tetragonal LaRh2Ge2 (I4/mmm, #139) (r2SCAN structure) was studied in r²SCAN with spin–orbit coupling + Boltzmann transport with a constant mean free path (remark: the same calculation in r2SCAN missed its lab check; so anisotropic that a polycrystal's value can lie far from the mean), where its effective carrier density derived from the magnitude of the averaged Hall coefficient at 295 K equals 11.2 ×10²² cm⁻³ and its Hall mobility at 295 K normalized to a 1 nm mean free path equals 0.334 cm² V⁻¹ s⁻¹.
Within PBE0-D3(BJ)//ωB97X-D3(BJ), gaseous PbS (name: lead monosulfide) (remark: not checked against measurements) is found to have a vertical ionization potential of 9.02 eV, an adiabatic ionisation potential (AIP) of 8.72 eV, a vertical electron affinity (VEA) of 1.00 eV, an adiabatic electron affinity E_ea of 1.14 eV and an anion vertical electron detachment energy (VEDE) of 1.18 eV.
acetylacetone (enol) adsorbed on hydroxylated monoclinic HfO2(-111), with 2.3 terminal OH and 2.3 bridging OH per nm² (coverage 0.76 per nm², intact) was studied in rev-vdW-DF2//r²SCAN+rVV10 (remark: not checked against measurements; at best metastable, as a reacted form is lower in r2SCAN+rVV10; a bond of the surface opens), where its adsorption energy, negative when adsorption is favourable equals -1.12 eV.
Within LAK on r²SCAN geometries, an O atom (bonded to 2 In and 2 Ga; 3.09 Å from the defect) at an O vacancy holding one H (charge -1; as H on metal; the missing O was bonded to 2 In and 1 Ga; nearest metals Ga at 1.5 Å, In at 2.0 Å, In at 2.4 Å, Ga at 3.0 Å and Ga at 3.4 Å) in amorphous In-Ga mixed oxide with a molar In-to-Ga ratio of 1:2 (remark: such values missed their lab check; a learned potential made the glass; metals trap two of the electrons, and in HSE06 such forms are almost never as stable as charge +1) is found to have a nuclear quadrupole coupling constant C_Q of ¹⁷O of -2.10 MHz.
interstitial Ni inside the layer in free-standing monolayer InSe was studied in r²SCAN+rVV10 (remark: not checked against measurements), where its formation energy of the neutral defect relative to bulk fcc Ni equals 1.09 eV.
Bis(tert-butylimido)bis(dimethylamido)molybdenum adsorbed on a full inhibitor layer of ethanol (bound by EtOH → C2H5O* + ½ H2; 6.7 per nm²), less one molecule per cell, on clean tungsten (110) surface (1.48 nm² cell) was studied in transition-state theory on r²SCAN+rVV10 (remark: not checked against measurements; the reference layer relaxed to a lower form; with estimated vibrations), where its E_a(molecular desorption, 250 °C) in the Arrhenius rate law equals 0.75 eV, its lg(A/s⁻¹) for desorption of the undissociated molecule, T = 250 °C equals 19.7, its base-10 logarithm of the rate constant for desorption of the intact molecule in s⁻¹ at 150 °C equals 10.7 and its base-10 logarithm of the rate constant for desorption of the intact molecule in s⁻¹ at 250 °C equals 12.5.
An In atom (neighbours O at 2.08, 2.19, 2.21, 2.22, 2.30 and 2.33 Å; nearest metal Ga at 2.96 Å; 6.39 Å from the defect) at an O vacancy holding one H (charge 0; as H on metal; the missing O was bonded to 1 In and 3 Zn; nearest metals Zn at 1.7 Å, Zn at 1.9 Å, Zn at 2.6 Å, In at 2.7 Å and Ga at 3.2 Å) in a-InGaZnO4 was studied in LAK on r²SCAN geometries (remark: a learned potential made the glass; this form is never the stable one in HSE06), where its spin-up minus spin-down s-electron count in the atomic PAW sphere equals 0.001 electrons, its p-orbital spin population in the atom's PAW sphere equals 0.000 electrons and its d-orbital spin population in the atom's PAW sphere equals 0.000 electrons.
the reaction GaFCl2(g) → GaFCl(g) + Cl(g) was studied in CCSD(T)//ωB97X-D3(BJ) (remark: not checked against measurements), where its energy required to break the bond at T = 0 K equals 4.17 eV.